{"compound": "P-43m Cu3NbSe4(110) on P63/mmc MoSe2(0001)", "method": "r²SCAN+rVV10", "interfacial work of separation [J m⁻²]": 0.354, "shortest distance across the interface [Å]": 2.36, "potential step due to the interface dipole [eV]": 0.398}
{"compound": "Fm-3m Au(111) on Pna21 MgGeN2(100)", "method": "r²SCAN+rVV10 with HSE06 band edges", "remark": "this method failed a lab check: a barrier's change between two metals on one substrate", "electron barrier height [eV]": 2.29, "hole barrier height [eV]": 1.88}
{"compound": "cubic AlAs(111)B deposited on trigonal La2O3(0001), lattice match 2", "method": "r²SCAN+rVV10 with HSE06 band edges", "valence band offset ΔE_v (positive if lower in La2O3) [eV]": 1.85, "conduction band offset ΔE_c (positive if lower in La2O3) [eV]": -1.44}
{"compound": "ScZr6N8", "space_group": "Fm-3m", "method": "DFT-r2SCAN", "shear modulus μ [GPa]": 170, "Young's modulus E [GPa]": 412}